First-principles data

According to HSE06, a W interstitial in gallium monoarsenide (GaAs) (charge +3, spin 3/2, about Td symmetry, nucleus: Ga with 4 As at 2.37 to 2.53 Å and 1 W at 2.69 Å, 2.69 Å from the atom with the most spin, mean of 4 alike) (remark: the isotropic part lacks core polarization) has an isotropic ⁶⁹Ga hyperfine coupling a of -44.9 MHz and an axial ⁶⁹Ga hyperfine coupling b (A∥ = a + 2b) of -0.26 MHz.
According to DD-RSH-CAM, Cu at the Ti position in rhombohedral barium metatitanate (remark: less sure for a partly filled d or f shell; this method missed its lab check) has a transition level below conduction band (-2/-3) of 0.70 eV.
According to HSE06 on r²SCAN geometries, an O atom (bonded to 1 In and 3 Zn; 2.56 Å from the defect) at an O vacancy with one H 2.8 Å away (charge -1; as H on metal; the missing O was bonded to 2 In and 1 Zn; the metals nearest to the vacant site are In at 1.8 Å, Zn at 1.9 Å, In at 2.5 Å, Zn at 2.7 Å and In at 3.6 Å) in amorphous In-Zn oxide (In:Zn = 5:1) (remark: such values missed their lab check; a learned potential made the glass; it may ionize in a larger cell; metals trap two of the electrons, and in HSE06 such forms are almost never as stable as charge +1) has a quadrupole coupling C_Q of ¹⁷O of 0.91 MHz.
According to HSE06, S at the O position complexed with In at the Ga position in β-gallium sesquioxide (C2/m, no. 12) (charge +1, spin 1/2, on the O site with 3 Ga at a mean 1.91 Å and the Ga site with 6 O at a mean 2.00 Å, about C1 symmetry, nucleus: S with 2 Ga at 2.23 to 2.34 Å, 1 O at 2.39 Å and 1 In at 2.53 Å, part of the defect and with the most spin) (remark: this charge is never the stable one; the isotropic part lacks core polarization) has an isotropic ³³S hyperfine coupling a of 107 MHz and an axial ³³S hyperfine coupling b (A∥ = a + 2b) of 47.9 MHz.